Calculations on Hf2NiCu (Amm2) (-0.8% biaxial strain in the (010) plane) with DFT-PBEsol (remark: doubtful) yield a (010) out-of-plane strain of 0.986 %.

With DFT-PBEsol, we obtain for SnGe$_2$O$_6$ (C2, #5) (biaxial ε$_∥$ = +1%, (010) plane) a (010) out-of-plane strain of -0.659 %.